Crystal  Symmetry  Case  Method  Remark  Ideal biaxial strength (first peak of the true stress) [GPa]  Engineering biaxial strain at the peak stress [%]  Ratio of the ideal strength to the biaxial modulus
W (wolfram)  Im-3m, No. 229  (111) equi-biaxial tensile straining with free Poisson relaxation perpendicular to the plane  DFT (r2SCAN)  not checked against measurements; in r2SCAN an instability sets in before the peak  52.8  20  0.092